Simulation summary

monoclinic SrMgVN₃ (P2₁, monoclinic); r²SCAN; IIR of the most intense line 1854 km/mol per formula unit; volume-normalised total infrared band strength 92.50 km/mol per Å³; relative contribution of the strongest band to the total infrared intensity 23 %; highest Γ-point phonon frequency without LO–TO splitting 878 1/cm